formula, symmetry, case, experimental value, theory, remark, result
Ba₅Mn₅O₁₄, No. 164, -, -, DFT-r2SCAN, -, magnetic moment 0.71 μ_B/atom
Ag₂In, No. 194, -, -, DFT-PBE, -, crystal density 9.266 g/cm³; mean NN distance 2.836 Å; a-axis length 4.828 Å; lattice parameter c 5.870 Å; average distance from the Ag site to its first coordination shell 3.072 Å
Li₂NbSbO₆, No. 146, -, -, PW91, -, computed band gap Eg 2.87 eV
CoSi (cobalt monosilicide), No. 194, -, -, revPBE, doubtful: it includes the strain energy of another functional's geometry, ΔE relative to P213 241.2 meV/atom
rutile TiO2, P42/mnm, -, "band gap 3.0 eV (rutile, bulk)", DFT-PBEsol, -, computed band gap Eg 1.82 eV
SnGeSeTe, No. 123, -, -, PET-OMat-S (machine-learned potential), -, enthalpy of formation -0.18 eV/atom
cubic sodium thioantimonate, -, -, -, AM05, -, electron effective mass m* 0.80 mₑ
Li₂Ni₂MnO₆, No. 5, -, -, PBE+U, -, a-axis length 12.79 Å; lattice parameter b 2.921 Å; lattice parameter c 5.889 Å; β (conventional cell) 105.8 deg
CdZnSeTe, No. 160, +1% [11̄00] uniaxial strain, -, Stillinger-Weber (force field), -, energy relative to the unstrained structure 0.581 meV/atom; uniaxial normal stress (compression negative) 0.669 GPa
TiCrNb₂N₄, No. 156, external pressure of 2.5 GPa, -, DFT-PBEsol, -, density of electronic states g(E) within roughly 0.2 eV on either side of the Fermi level 0.453 states/eV per atom; electron spin polarization in an energy window around EF -3.19 %; max. atomic spin moment ms 1.736 μ_B
GaGeSbSe4, I-4m2, -, -, DFT (LDA), -, a-axis length 5.487 Å; lattice parameter c 10.59 Å; crystal density 6.038 g/cm³; mean NN distance 2.667 Å; shortest Ge nearest-neighbour distance 2.729 Å; longest Ge bond length in the first coordination shell 2.746 Å
Cs2SrPbCl6, P4/mmm, -, -, DFT-PBE, -, electron effective mass m* 0.35 mₑ
Sn₂GeSeTe₂, No. 164, (0001) plane strained biaxially by +1.6%, -, DFT-PBE, doubtful, energy relative to the unstrained structure 2.502 meV/atom
Sc₂H₃P₃O₉, No. 176, -, -, SevenNet-0 (machine-learned potential), without LO-TO splitting, ω_max(Γ) 2400 1/cm
ordered Mg₀.₅Zn₀.₅O, No. 156, (0001) plane strained biaxially by -0.8%, -, PET-MAD-S 1.6 (machine-learned potential), -, mean atomic volume 11.7 Å³ per atom
Ga₃PAsSb, No. 8, -, -, DFT-PBE, -, enthalpy of formation -0.25 eV/atom